Simulation summary

| Compound | Space group | System | Theory | Remark | Result |
|---|---|---|---|---|---|
| Ba2HfFeO6 | Fm-3m | Hf_{Ba}[0] defect, 30-atom supercell, referenced to the pure elements | HSE06 | doubtful: it includes the strain energy of another functional's geometry | E_form -4.38 eV |
| dinickel silicide (Ni2Si) | P-62m | As_{Si} defect (11-fold site), substituted fraction x = 1/9 | BEEF-vdW | doubtful: it includes the strain energy of another functional's geometry | substitution energy E_sub 0.88 eV |
| BaO6Cl2 | Fdd2 | Se_{Cl} defect, substituted fraction x = 1/8 | PBEsol | - | calculated largest eigenvalue gap in the neighborhood of the Fermi level 4.418 eV; calculated E_gap (HOMO-LUMO) 0.683 eV |
| ScZrRh6 | P4/mmm | V_{Rh}[0] defect (site 2 of 2), 32 atoms/cell | r2SCAN | - | average outward displacement of the defect's nearest neighbors -0.020 Å; largest displacement magnitude among host-lattice atoms 0.095 Å |
| Ta3W3Mo2 | Immm | (100) surface, 8.0 Å film | vdW-DF3-opt2 | doubtful: it includes the strain energy of another functional's geometry | specific surface energy 3.86 J/m^2 |
| CuGe | P6_3/mmc | V_{Cu}[0] defect, 32 atoms/cell | PBEsol | - | near-Fermi-level density of states (DOS, window half-width ≈ 0.4 eV) 0.325 states/eV per atom |
| SnSSe | - | S_{Se}[0] defect in a sheet, 24 atoms/cell | r2SCAN | - | E_vac − E_VBM 6.73 eV |
| thulium monosulphide (TmS) | Fm-3m | - | PBEsol | doubtful: the average over energy may be far from the value at the Fermi level itself, and can even change the other way | near-Fermi-level density of states (DOS, window half-width ≈ 0.2 eV) 4.340 states/eV per atom |
| TiVCoAl (110) surface | F-43m | 6.3 Å thick film | LDA | - | largest on-site spin moment 1.708 μ_B |
| LaRh2P2 | P3_221 | - | HSE12 | - | near-Fermi-level density of states (DOS, window half-width ≈ 0.4 eV) 0.423 states/eV per atom |
| Ag2ZnF5 (001) surface | Cmcm | 10.6 Å thick film | SOGGA | - | work function φ 6.87 eV |
| ZrCoZn | P31m | Au_{Co} defect (9-fold site), substituted fraction x = 1/9 | BEEF-vdW | - | near-Fermi-level density of states (DOS, window half-width ≈ 0.4 eV) 0.835 states/eV per atom; near-EF spin polarization -2.59 %; largest on-site spin moment 0.491 μ_B |
| chalcopyrite-type zinc tin antimonide | - | Cd_{Zn} defect, substituted fraction x = 1/8 | r2SCAN | - | cell parameter a 6.354 Å; cell length c 12.69 Å; average bond length at the dopant site (4 nearest neighbors) 2.788 Å; lattice volume change on a per-atom basis 1.319 % |
| silicon dioxide (SiO2) | Cmc2_1 | H_{O} defect (site 2 of 5), substituted fraction x = 1/16 | PBEsol | - | net μ_spin per cell 1 μ_B; largest on-site spin moment 0.094 μ_B |
| Ti5NbC3 | C2/m | Mg substituting for Ti (site 2 of 4), 1 in 20 | r²SCAN+SOC | - | near-Fermi-level density of states (DOS, window half-width ≈ 0.4 eV) 0.589 states/eV per atom |
| Li3IrO4 | P-1 | Na_{Li} defect (site 1 of 2), substituted fraction x = 1/18 | MS0 | - | net μ_spin per cell 0.000 μ_B; largest on-site spin moment 1.106 μ_B |